compound & space group & functional & largest atomic moment [μB] & magnetisation [T] & lead of parallel spins over the best other order [meV per magnetic atom] \\
\hline
BiV5O10 & P1 & r2SCAN+U & 1.40 & 0.45 & 4 \\